Formula, Theory, Remark, "Adsorption energy of the atom from vacuum, after it has incorporated into or reconstructed the surface [eV]"
a single W adatom on Ta(110) with Ni in a quarter of its top layer, PBEsol, "the same calculation in r2SCAN+rVV10 missed its lab check on metal adatoms; the added element's arrangement is assumed; one such structure, met by chance", -8.648
lone Pd adatom on stepped Al(111) at the B step (triangular microfacet), r²SCAN+rVV10, "this method missed its lab check on metal adatoms; one such structure, met by chance", -5.678